formula; space group; case; theory; result
ordered Sn0.1Ge0.6Si0.3; Cm; +1.2% [100] uniaxial strain; PBEsol; "longest distance from Ge to its first shell of neighbours 2.637 Å; mean transverse strain -0.207 %"
GeSi2N4; P21/m; +2% biaxial strain parallel to (001); PBE; "longest distance from Ge to its first shell of neighbours 1.881 Å; strain normal to the (001) plane -1.446 %"
ordered Ge0.125Si0.875; Cm; +3.6% biaxial strain parallel to (001); PBEsol; "longest distance from Ge to its first shell of neighbours 2.466 Å; strain normal to the (001) plane -2.280 %"
TiNbGe2Si2; F222; -; PBEsol; longest distance from Ge to its first shell of neighbours 2.847 Å
NbNiGe2Si2; C2; under an applied pressure of 5 GPa; PBEsol; "longest distance from Ge to its first shell of neighbours 2.754 Å; change in volume -3.686 %"
ordered Ge0.1875Si0.8125; Cm; -0.8% biaxial strain parallel to (001); PBE; "longest distance from Ge to its first shell of neighbours 2.465 Å; strain normal to the (001) plane 0.485 %"
HfGeZr2O8; P1; -0.75% uniaxial strain along [100]; PBE; "longest distance from Ge to its first shell of neighbours 1.945 Å; mean transverse strain 0.197 %"
Ca6SiGeO2; Imm2; +2.4% [100] uniaxial strain; PBE; "longest distance from Ge to its first shell of neighbours 3.615 Å; mean transverse strain -0.396 %"
Pt2Ni6GeSi7; Pm; -2% biaxial strain parallel to (001); PBE; "longest distance from Ge to its first shell of neighbours 2.792 Å; strain normal to the (001) plane 2.147 %"
ordered Si0.5Ge0.5; Imm2; -; PBEsol; longest distance from Ge to its first shell of neighbours 2.437 Å
ordered Ge0.5Si0.5O2; Cmmm; -; PBEsol; longest distance from Ge to its first shell of neighbours 1.923 Å
Si4C3Ge; Amm2; -2% [001] uniaxial strain; r2SCAN; "longest distance from Ge to its first shell of neighbours 2.212 Å; mean transverse strain 0.555 %"
Sn2SiGeO8; P1; -; PBEsol; longest distance from Ge to its first shell of neighbours 1.751 Å
magnesium metagermanate (MgGeO3); C2/m; -0.75% [100] uniaxial strain; PBE; "longest distance from Ge to its first shell of neighbours 1.841 Å; mean transverse strain 0.148 %"
CoNiGeSi; Pmn21; -1.2% uniaxial strain along [010]; LDA; "longest distance from Ge to its first shell of neighbours 2.689 Å; mean transverse strain 0.574 %"
Cu3GeO4; Cm; at 3 GPa; rev-vdW-DF2; "longest distance from Ge to its first shell of neighbours 2.083 Å; change in volume -5.327 %"
NiGe2; Cmce; -2% biaxial strain in the (001) plane; r2SCAN; "longest distance from Ge to its first shell of neighbours 3.100 Å; strain normal to the (001) plane 1.450 %"
GST-225 (Ge2Sb2Te5); Cm; +2% [001] uniaxial strain; PBE; "longest distance from Ge to its first shell of neighbours 3.443 Å; mean transverse strain -0.328 %"
Y2Ru2GeSi; Pmn21; +0.5% [100] uniaxial strain; PBE; "longest distance from Ge to its first shell of neighbours 2.593 Å; mean transverse strain -0.206 %"
ordered Ge1.5Si1.5N4; Imm2; -2% biaxial strain parallel to (001); PBE; "longest distance from Ge to its first shell of neighbours 2.036 Å; strain normal to the (001) plane 1.559 %"
Ge2SnSiO8; Pm; +0.5% biaxial strain parallel to (001); PBEsol; "longest distance from Ge to its first shell of neighbours 1.922 Å; strain normal to the (001) plane -0.578 %"
ordered Ge0.25Si0.75O2; C2; -0.5% biaxial strain parallel to (001); PBE; "longest distance from Ge to its first shell of neighbours 1.756 Å; strain normal to the (001) plane -0.034 %"
Sc2GeSiO7; Cm; +1.5% biaxial strain in the (001) plane; PBEsol; "longest distance from Ge to its first shell of neighbours 1.755 Å; strain normal to the (001) plane -1.551 %"
IrNiGe2; Pmn21; +1% biaxial strain in the (001) plane; PBEsol; "longest distance from Ge to its first shell of neighbours 2.577 Å; strain normal to the (001) plane -1.167 %"